Calculated properties

Crystal & Space group & System & Functional & Result & measured \\
\hline
Be2LuN2Cl & P-6m2 & - & GGA-PBE & unit-cell edge length a 3.090 Å; c-axis lattice parameter 8.352 Å; mass per unit volume 6.168 g cm⁻³; nearest-neighbor distance averaged over all atoms 1.993 Å & - \\
InAlP$_{2}$ & No. 156 & uniaxial [1$\bar{1}$00] strain of +1% & GGA-PBEsol & unit-cell edge length a 4.036 Å; c-axis lattice parameter 19.64 Å; mass per unit volume 3.688 g cm⁻³; nearest-neighbor distance averaged over all atoms 2.428 Å; d$_{min}$(In–first shell) 2.499 Å; maximum distance from In to its first-shell neighbors 2.547 Å & - \\
FePt2Ni & P4/mmm & +2% biaxial strain in the (110) plane & GGA-PBEsol & unit-cell edge length a 3.823 Å; c-axis lattice parameter 3.705 Å; mass per unit volume 15.48 g cm⁻³; nearest-neighbor distance averaged over all atoms 2.658 Å; d$_{min}$(Pt–first shell) 2.658 Å; maximum distance from Pt to its first-shell neighbors 2.748 Å & unstrained FePt2Ni (ferronickelplatinum, P4/mmm): a = 3.871, c = 3.635 Å, density 15.39 g/cm³ (calculated from X-ray cell) \\
VPtS2Se2 & P-3m1 & - & PBE+D3(BJ) & unit-cell edge length a 3.540 Å; c-axis lattice parameter 10.33 Å; mass per unit volume 6.935 g cm⁻³; nearest-neighbor distance averaged over all atoms 2.452 Å & - \\
CuGaSSe & P3m1 & +0.75% uniaxial strain along [0001] & GGA-PBEsol & unit-cell edge length a 3.843 Å; c-axis lattice parameter 6.350 Å; mass per unit volume 4.995 g cm⁻³; nearest-neighbor distance averaged over all atoms 2.301 Å; d$_{min}$(Se–first shell) 2.346 Å; maximum distance from Se to its first-shell neighbors 2.347 Å & - \\
TaNb3S4Se4 & P3m1 & - & PBE+D3(BJ) & unit-cell edge length a 3.365 Å; c-axis lattice parameter 24.46 Å; mass per unit volume 6.258 g cm⁻³; nearest-neighbor distance averaged over all atoms 2.519 Å & - \\
Ce2SrPbO6 & R3 & - & GGA-PBEsol & unit-cell edge length a 6.096 Å; c-axis lattice parameter 15.02 Å; mass per unit volume 6.917 g cm⁻³; nearest-neighbor distance averaged over all atoms 2.287 Å; d$_{min}$(Ce–first shell) 2.213 Å; maximum distance from Ce to its first-shell neighbors 2.284 Å & - \\
beta-Si$_{3}$N$_{4}$ & No. 176 & - & GGA-PBEsol & unit-cell edge length a 7.625 Å; c-axis lattice parameter 2.910 Å; mass per unit volume 3.179 g cm⁻³; nearest-neighbor distance averaged over all atoms 1.736 Å; d$_{min}$(N–first shell) 1.733 Å; maximum distance from N to its first-shell neighbors 1.741 Å & a = 7.608, c = 2.911 Å (β (hP14)), density 3.2 g/cm³ (ceramic, hot-pressed, >95% Si3N4) \\